Calculated properties

compound & symmetry & method & E$_{f}$ [eV per atom] \\
\hline
Bi$_{2}$Mn$_{2}$Fe$_{2}$O$_{9}$ & P2$_{1}$/c, monoclinic & PBE+U & -1.78 \\